the study of a defect in HSE06 (with r²SCAN's lattice and size correction) run on rhombohedral ErOF, Zr_Er defect (remark: 4f levels left out) finished: defect acceptor ionization energy EA − EV calculated with HSE06 = 6.14 eV, HSE06-calculated depth ΔE of the deepest defect level from the closer of Ec and Ev = 1.34 eV, dopant donor level below the CBM (HSE06) = 1.34 eV
r²SCAN+U run on Li6 Mn2 O7 (P-1, No. 2) finished: ρ = 3.39 g/cm^3, energy relative to the most stable decomposition products = 31 meV/atom